Computed values

We ran transition-state theory with Eckart tunneling on PBE0-D3(BJ)//ωB97X-D3(BJ) on the metathesis reaction Si(OCH₃)₄ + AlH₃ → SiH(OCH₃)₃ + AlH₂(CH₃O) in the gas phase (remark: not checked against measurements; overstated, as the saddle lies below the reactants) and found that its log10 of the high-pressure-limit rate constant (cm³ molecule⁻¹ s⁻¹) at 100 °C is -10.1, its log10 of the high-pressure-limit rate constant (cm³ molecule⁻¹ s⁻¹) at 200 °C is -10.7, its log10 of the high-pressure-limit rate constant (cm³ molecule⁻¹ s⁻¹) at 300 °C is -11.2 and its log10 of the high-pressure-limit rate constant (cm³ molecule⁻¹ s⁻¹) at 400 °C is -11.4.

We ran transition-state theory on ωB97M(2)//PBE0-D3(BJ) on the gas-phase reaction SnEt4 + NH3 → SnEt3(NH2) + C2H6 (remark: not checked against measurements; the barrier from the reactants' complex may be much higher) and found that its lg(k′/s⁻¹) at 200 °C and 100 Pa coreactant partial pressure, pseudo-first-order is -16.9, its lg(k′/s⁻¹) at 300 °C and 100 Pa coreactant partial pressure, pseudo-first-order is -13.4 and its lg(k′/s⁻¹) at 400 °C and 100 Pa coreactant partial pressure, pseudo-first-order is -10.9.

When the As + Rh system (two neutral atoms in free space) (lowest potential curve found, separated-atom asymptote set to zero) is calculated with scalar-relativistic MP2 (remark: not checked against measurements; far from CCSD(T), as second order isn't enough), the interaction potential at an internuclear distance of 1.5 Å is 9.673 eV, the interaction potential at an internuclear distance of 1.6 Å is 3.479 eV, the interaction potential at an internuclear distance of 1.8 Å is -2.608 eV and the interaction potential at an internuclear distance of 2 Å is -4.487 eV.

When the reaction H2S(g) → SH* + H* (dissociative adsorption) at the two atoms of one dimer (bare As and bare As) on clean GaAs(001) with the β2(2×4) reconstruction (top-dimer site, 2.55 nm² simulation cell) is calculated with RPBE//r2SCAN+rVV10 (remark: r2SCAN+rVV10 missed its lab check on barriers; the saddle may be that of another motion), the activation barrier relative to an intermediate is 1.41 eV, the ΔE‡ measured from the infinitely separated reactants is 0.99 eV and the reverse barrier from an intermediate is 0.90 eV.

When an isolated pair of neutral Rh and Ba atoms (lowest electronic state found, the interaction energy over the bare nuclei's repulsion) is calculated with scalar-relativistic r2SCAN (remark: not checked against measurements), the screening function φ(0.8 Å) is 0.0149, the screening function φ(0.9 Å) is 0.0106, the screening function φ(1 Å) is 0.00732, the screening function φ(1.1 Å) is 0.00496, the screening function φ(1.2 Å) is 0.00331 and the screening function φ(1.3 Å) is 0.00218.

When the Ca vacancy on Ca/Si-terminated CrB-type CaSi(001) (ideal cut) is calculated with RPBE + transition-state theory with r2SCAN vibrations (remark: the same calculation in r2SCAN missed its lab check on pure metals' adatoms; its lowest form is Si vacancy plus Si on Ca's site; this ideal face wouldn't be stable in equilibrium), the log10 D of the defect itself, not weighted by its concentration, in cm²/s at 300 °C along [100] is -14.5.

We ran transition-state theory on r2SCAN+rVV10 (no better than guessing on published processes) on the initial uptake of WCl5 after the inhibitor (dimethylamino)trimethylsilane (100 Pa; a full layer wherever it stays) on clean W(110) vs. a-Si₃N₄ bearing 4.3 NH₂/nm² and 4.3 NH/nm² (precursor partial pressure 10 Pa) (remark: this method missed its lab check on sticking probabilities; first steps on ideal surfaces, not a film's selectivity; one patch of a glass that a learned potential made; the slab has a lower form; this approach missed its lab check on selectivity; uptake on W(110) may be too high) and found that its log10 of the uptake rate ratio of W(110) to Si₃N₄ at 250 °C is 0.0, its log10 of the uptake rate ratio of W(110) to Si₃N₄ at 400 °C is 0.0 and its log10 of the uptake rate ratio of W(110) to Si₃N₄ at 550 °C is 0.0.

When randomly placed N vacancies in W2N (I41/amd) (6.2 per 100 lattice sites, or 19% of the N sites, atoms at rest, averaged over directions) is calculated with LDA + Kubo-Greenwood on PBEsol geometries (remark: not checked against measurements), the ρ_0 is 66.3 μΩ-cm and the residual electrical resistivity normalized by defect concentration is 11 μΩ cm per % of sites.

When the mean line of the regular Hf atoms inside the amorphous HfO2 in a stack of a-HfO₂-coated a-In₃GaZn₂O₈ is calculated with HSE06 ΔSCF (remark: one small model of the interface), the offset of the Hf 4f binding energy, referenced to the amorphous In₃GaZn₂O₈ VBM, from the vacuum-referenced value for HfF₄ vapor is -11.35 eV.

When Ag migration by the vacancy mechanism in alpha-Ti (P63/mmc) (path: the lowest for long-range travel within one plane, on Ti's site, paired with a vacancy of Ti) is calculated with r²SCAN (remark: a rival form or path lies close; the same calculation in PBEsol missed its lab check), the ΔV_m (> 0 if the migration barrier rises under compression) is 0.4 Å³, the ∂E_m/∂ε_biax in the (001) plane, tensile strain positive is -37 meV/%, the lowest (signed) strain coefficient of the migration energy among orientations, under uniaxial tension along [100] is -52 meV/% and the largest (most positive) strain coefficient of the migration energy among orientations, under uniaxial tension along [100] is 70 meV/%.

When an O atom (neighbours In at 2.10 Å (which has 6 O), In at 2.12 Å (6 O), In at 2.17 Å (6 O), In at 2.21 Å (5 O)) in glassy In₂O₃ (pristine structure from quench run 1, 1 eV line broadening, absolute energy scale set by the measured peak of ZnO) is calculated with LAK with a full core hole on r2SCAN geometries (remark: such values missed their lab check; a learned potential made the glass), the oxygen K-edge XAS onset (0.25 Mb cross-section threshold) is 531.94 eV, the O K-edge XAS centroid (528–548 eV) is 538.35 eV, the location of the 1st of 2 maxima in the O K-edge absorption cross-section is 533.7 eV and the absorption peak position E_peak at the O K edge (peak 2 of 2) is 539.4 eV.

When the first intermediate in the aqueous cleavage of the Si-Ge bond of SiH2F-GeH3 (a cluster model of SiGe) by water (3 further explicit waters, in pure water, associative path; at this point: adduct) is calculated with B3LYP-D4/C-PCM, the length of the Si–Ge bond to the leaving group is 2.408 Å, the new-bond length d(Si–O) is 1.875 Å and the angle θ between the newly formed bond and the bond to the leaving group (LG) is 89 °.